Calculations on clean beta-phase Mo2N(001) substrate after PH3 adsorption (molecularly adsorbed at 0.69 per nm²) with r²SCAN+rVV10 (remark: the surface is metastable, as it has a lower form; at best metastable, as a reacted form is lower in r2SCAN+rVV10) yield a surface deformation energy of 0.10 eV, an energy cost of distorting the adsorbate from its free geometry to its adsorbed geometry of 0.03 eV, a ΔE_int of the deformed adsorbate and slab of -1.42 eV, a non-local dispersion part of the adsorption energy of -0.23 eV, a ΔZPE_ads of 0.08 eV and a highest harmonic ν̃ of the adsorbate of 2416 cm^-1. With r²SCAN+rVV10, we obtain for atomic Cl adsorbed on a free monolayer of MoS2, with one top S in 16 missing (surface concentration 0.72E14 cm-2) a surface deformation energy of 0.34 eV, a ΔE_int of the deformed adsorbate and slab of -3.63 eV, a non-local dispersion part of the adsorption energy of -0.23 eV, a ΔZPE_ads of 0.04 eV and a highest harmonic ν̃ of the adsorbate of 317 cm^-1. With r²SCAN+rVV10, we obtain for MgCp2 adsorbed on Ru(0001), with a full layer of H in fcc hollows (molecularly adsorbed at 0.99 per nm²) a surface deformation energy of 0.00 eV, an energy cost of distorting the adsorbate from its free geometry to its adsorbed geometry of 0.00 eV, a ΔE_int of the deformed adsorbate and slab of -0.62 eV and a non-local dispersion part of the adsorption energy of -0.45 eV. Calculations on Ti(NMe2)4 adsorbed on Si(100)-(2×1), with one H on each dimer atom (molecularly adsorbed at 0.85 per nm²) with r²SCAN+rVV10 yield a surface deformation energy of 0.01 eV, an energy cost of distorting the adsorbate from its free geometry to its adsorbed geometry of 0.02 eV, a ΔE_int of the deformed adsorbate and slab of -0.64 eV and a non-local dispersion part of the adsorption energy of -0.49 eV. Calculations on adsorbed CF2 on clean NiAl(110) (molecularly adsorbed at 1.08 per nm²) with r²SCAN+rVV10 (remark: at best metastable, as a reacted form is lower in r2SCAN+rVV10) yield a surface deformation energy of 0.27 eV, an energy cost of distorting the adsorbate from its free geometry to its adsorbed geometry of 0.01 eV, a ΔE_int of the deformed adsorbate and slab of -2.16 eV, a non-local dispersion part of the adsorption energy of -0.17 eV, a ΔZPE_ads of 0.07 eV and a highest harmonic ν̃ of the adsorbate of 1174 cm^-1. Calculations on Ru(EtCp)2 adsorbed on bare AlN(10-10) (molecularly adsorbed at 0.59 per nm²) with r²SCAN+rVV10 (remark: partly dissociated, with a bond stretched by over 18%) yield a surface deformation energy of 1.31 eV, an energy cost of distorting the adsorbate from its free geometry to its adsorbed geometry of 3.86 eV, a ΔE_int of the deformed adsorbate and slab of -6.74 eV and a non-local dispersion part of the adsorption energy of -0.82 eV. Calculations on SF6 adsorbed on β-Si3N4(0001) with 6.0 NH2 and 6.0 NH per nm² (coverage 0.67 per nm², intact) with r²SCAN+rVV10 yield a surface deformation energy of 0.00 eV, an energy cost of distorting the adsorbate from its free geometry to its adsorbed geometry of 0.00 eV, a ΔE_int of the deformed adsorbate and slab of -0.26 eV and a non-local dispersion part of the adsorption energy of -0.19 eV. Calculations on NF2 adsorbed on hydroxylated α-Al2O3(0001) with 15.3 × 10¹⁴ bridging OH per cm² (molecularly adsorbed at 0.73 per nm²) with r²SCAN+rVV10 yield a surface deformation energy of 0.00 eV, an energy cost of distorting the adsorbate from its free geometry to its adsorbed geometry of 0.00 eV, a ΔE_int of the deformed adsorbate and slab of -0.25 eV, a non-local dispersion part of the adsorption energy of -0.13 eV, a ΔZPE_ads of 0.02 eV and a highest harmonic ν̃ of the adsorbate of 1080 cm^-1. Calculations on ClF3 on Si0.5Ge0.5(100) with Si–OH and Ge–H on every dimer, arranged on alternate sides of the row (molecularly adsorbed at 0.82 per nm²) with r²SCAN+rVV10 (remark: one random arrangement of the alloy; at best metastable, as a reacted form is lower in r2SCAN+rVV10) yield a surface deformation energy of 0.33 eV, an energy cost of distorting the adsorbate from its free geometry to its adsorbed geometry of 0.53 eV, a ΔE_int of the deformed adsorbate and slab of -1.71 eV, a non-local dispersion part of the adsorption energy of -0.16 eV, a ΔZPE_ads of 0.00 eV and a highest harmonic ν̃ of the adsorbate of 553 cm^-1. Calculations on CO adsorbed on Ge(100)-(2×1), with one H on each dimer atom (coverage 0.78 per nm², intact) with r²SCAN+rVV10 yield a surface deformation energy of 0.00 eV, an energy cost of distorting the adsorbate from its free geometry to its adsorbed geometry of 0.00 eV, a ΔE_int of the deformed adsorbate and slab of -0.17 eV, a non-local dispersion part of the adsorption energy of -0.11 eV, a ΔZPE_ads of 0.02 eV and a highest harmonic ν̃ of the adsorbate of 2179 cm^-1. Calculations on O3 on bare C-type (bixbyite) In2O3(111) (molecularly adsorbed at 0.56 per nm²) with r²SCAN+rVV10 (remark: the program warned about an electronic state; at best metastable, as a reacted form is lower in r2SCAN+rVV10) yield a surface deformation energy of 1.18 eV, an energy cost of distorting the adsorbate from its free geometry to its adsorbed geometry of 0.42 eV, a ΔE_int of the deformed adsorbate and slab of -2.81 eV, a non-local dispersion part of the adsorption energy of -0.23 eV, a ΔZPE_ads of 0.02 eV and a highest harmonic ν̃ of the adsorbate of 1109 cm^-1. Calculations on W(CO)6/C54-TiSi2(001), clean surface (molecularly adsorbed at 0.64 per nm²) with r²SCAN+rVV10 (remark: the thin slab distorts; the surface is metastable, as it has a lower form; at best metastable, as a reacted form is lower in r2SCAN+rVV10) yield a surface deformation energy of 0.59 eV, an energy cost of distorting the adsorbate from its free geometry to its adsorbed geometry of 6.60 eV, a ΔE_int of the deformed adsorbate and slab of -10.24 eV and a non-local dispersion part of the adsorption energy of -0.76 eV. Calculations on pyridine adsorbed on bare monoclinic ZrO2(-111) (coverage 0.75 per nm², intact) with r²SCAN+rVV10 yield a surface deformation energy of 0.26 eV, an energy cost of distorting the adsorbate from its free geometry to its adsorbed geometry of 0.03 eV, a ΔE_int of the deformed adsorbate and slab of -1.70 eV and a non-local dispersion part of the adsorption energy of -0.35 eV. Calculations on atomic O adsorbed on α-quartz SiO2(10-10) with 7.6 vicinal silanols per nm² (surface concentration 0.76E14 cm-2) with r²SCAN+rVV10 (remark: at best metastable, as a reacted form is lower in r2SCAN+rVV10; a bond of the surface opens) yield a surface deformation energy of 3.79 eV, a ΔE_int of the deformed adsorbate and slab of -4.99 eV, a non-local dispersion part of the adsorption energy of -0.11 eV, a ΔZPE_ads of 0.10 eV and a highest harmonic ν̃ of the adsorbate of 966 cm^-1. With r²SCAN+rVV10, we obtain for H2O2 on 4H-SiC(0001) terminated by one OH group per surface Si atom (molecularly adsorbed at 1.02 per nm²) (remark: an idealized termination) a surface deformation energy of 0.27 eV, an energy cost of distorting the adsorbate from its free geometry to its adsorbed geometry of 0.09 eV, a ΔE_int of the deformed adsorbate and slab of -0.93 eV, a non-local dispersion part of the adsorption energy of -0.14 eV, a ΔZPE_ads of 0.09 eV and a highest harmonic ν̃ of the adsorbate of 3524 cm^-1. With r²SCAN+rVV10, we obtain for the SiH4/CoSi2(111) adsorption system, bare substrate with Si-Co-Si trilayer termination (molecularly adsorbed at 0.91 per nm²) (remark: at best metastable, as a reacted form is lower in r2SCAN+rVV10) a surface deformation energy of 0.00 eV, an energy cost of distorting the adsorbate from its free geometry to its adsorbed geometry of 0.00 eV, a ΔE_int of the deformed adsorbate and slab of -0.20 eV, a non-local dispersion part of the adsorption energy of -0.14 eV, a ΔZPE_ads of 0.02 eV and a highest harmonic ν̃ of the adsorbate of 2229 cm^-1. Calculations on (2,4-dimethylpentadienyl)(ethylcyclopentadienyl)ruthenium adsorbed on TiN(111), with a full layer of NH in the places of the next N (molecularly adsorbed at 1.08 per nm²) with r²SCAN+rVV10 (remark: an idealized termination) yield a surface deformation energy of 0.03 eV, an energy cost of distorting the adsorbate from its free geometry to its adsorbed geometry of 0.03 eV, a ΔE_int of the deformed adsorbate and slab of -0.88 eV and a non-local dispersion part of the adsorption energy of -0.71 eV. Calculations on AsH3 on a distorted clean cubic TaN(100) surface (molecularly adsorbed at 0.65 per nm²) with r²SCAN+rVV10 (remark: the thin slab distorts; the surface is metastable, as it has a lower form; at best metastable, as a reacted form is lower in r2SCAN+rVV10) yield a surface deformation energy of 0.14 eV, an energy cost of distorting the adsorbate from its free geometry to its adsorbed geometry of 0.06 eV, a ΔE_int of the deformed adsorbate and slab of -0.98 eV, a non-local dispersion part of the adsorption energy of -0.26 eV, a ΔZPE_ads of 0.05 eV and a highest harmonic ν̃ of the adsorbate of 2214 cm^-1. Calculations on thiophene adsorbed on bare Co(0001) (molecularly adsorbed at 1.19 per nm²) with r²SCAN+rVV10 (remark: at best metastable, as a reacted form is lower in r2SCAN+rVV10) yield a surface deformation energy of 0.22 eV, an energy cost of distorting the adsorbate from its free geometry to its adsorbed geometry of 1.26 eV, a ΔE_int of the deformed adsorbate and slab of -3.25 eV and a non-local dispersion part of the adsorption energy of -0.61 eV. With r²SCAN+rVV10, we obtain for C2H6 on hydroxylated bixbyite Y2O3(111) with 3.1 bridging OH per nm² (molecularly adsorbed at 0.52 per nm²) a surface deformation energy of 0.01 eV, an energy cost of distorting the adsorbate from its free geometry to its adsorbed geometry of 0.01 eV, a ΔE_int of the deformed adsorbate and slab of -0.43 eV and a non-local dispersion part of the adsorption energy of -0.22 eV. Calculations on tBuOH adsorbed on hydroxylated anatase TiO2(001), with 4.7 terminal OH per nm² (molecularly adsorbed at 0.78 per nm²) with r²SCAN+rVV10 (remark: the real surface's reconstruction is left out) yield a surface deformation energy of 0.22 eV, an energy cost of distorting the adsorbate from its free geometry to its adsorbed geometry of 0.03 eV, a ΔE_int of the deformed adsorbate and slab of -1.18 eV and a non-local dispersion part of the adsorption energy of -0.22 eV. With r²SCAN+rVV10, we obtain for H2 on W(110) precovered with 0.5 ML O in threefold hollow sites, (2×1) cell (molecularly adsorbed at 0.88 per nm²) (remark: at best metastable, as a reacted form is lower in r2SCAN+rVV10) a surface deformation energy of 0.00 eV, an energy cost of distorting the adsorbate from its free geometry to its adsorbed geometry of 0.00 eV, a ΔE_int of the deformed adsorbate and slab of -0.06 eV, a non-local dispersion part of the adsorption energy of -0.04 eV, a ΔZPE_ads of 0.03 eV and a highest harmonic ν̃ of the adsorbate of 4385 cm^-1. With r²SCAN+rVV10, we obtain for SnF4 adsorbed on the clean Cu(111) surface (molecularly adsorbed at 1.14 per nm²) (remark: partly dissociated, with a bond stretched by over 18%) a surface deformation energy of 0.11 eV, an energy cost of distorting the adsorbate from its free geometry to its adsorbed geometry of 5.87 eV, a ΔE_int of the deformed adsorbate and slab of -8.64 eV, a non-local dispersion part of the adsorption energy of -0.44 eV, a ΔZPE_ads of -0.03 eV and a highest harmonic ν̃ of the adsorbate of 436 cm^-1. With r²SCAN+rVV10, we obtain for MeNH2 adsorbed on bare Mo(110) (molecularly adsorbed at 0.89 per nm²) a surface deformation energy of 0.10 eV, an energy cost of distorting the adsorbate from its free geometry to its adsorbed geometry of 0.02 eV, a ΔE_int of the deformed adsorbate and slab of -1.52 eV and a non-local dispersion part of the adsorption energy of -0.26 eV.